Calculated properties

hybrid DFT (HSE06) run on Rh3InGaS2 (rhodium indium gallium sulfide) (R-3m) finished: density of states within about 0.4 eV of the Fermi energy = 0.285 states/eV per atom, GH = 54.28 GPa, modulus of elasticity (Hill average) = 141.8 GPa, elastic tensor component C11 = 225.6 GPa, elastic tensor component C12 = 79.61 GPa, elastic tensor component C13 = 71.84 GPa